{"formula": "hexagonal W2CGe", "sg": "P63/mmc, hexagonal", "xc": "rVV10", "remark": "doubtful: it includes the strain energy of another functional's geometry", "formation enthalpy [eV/atom]": 0.3}
{"formula": "ScGaO3", "sg": "R32", "xc": "SevenNet-l3i5 (machine-learned potential)", "formation enthalpy [eV/atom]": -2.6}
{"formula": "rhombohedral lanthanum indate", "sg": "R-3c, rhombohedral", "xc": "SevenNet-0+D3(BJ) (machine-learned potential)", "formation enthalpy [eV/atom]": -2.6}
{"formula": "orthorhombic P2TeO8", "sg": "Pnnm, orthorhombic", "case": "P21/c before relaxation", "xc": "MACE-MPA-0+D3(BJ) (machine-learned potential)", "formation enthalpy [eV/atom]": -1.7}
{"formula": "hexagonal MoSeTe", "sg": "P-6m2, hexagonal", "xc": "rev-vdW-DF2", "formation enthalpy [eV/atom]": -0.4}
{"formula": "K2Ge2Br3I3", "sg": "Cm", "xc": "PBE+D3(BJ)", "remark": "doubtful: it includes the strain energy of another functional's geometry", "formation enthalpy [eV/atom]": -1.1}
{"formula": "tetragonal GeInSbSe4", "sg": "I-4m2, tetragonal", "xc": "DFT-PBE", "remark": "doubtful: it includes the strain energy of another functional's geometry", "formation enthalpy [eV/atom]": -0.2}
{"formula": "y-YDS", "xc": "SevenNet-0 (machine-learned potential)", "formation enthalpy [eV/atom]": -3.3}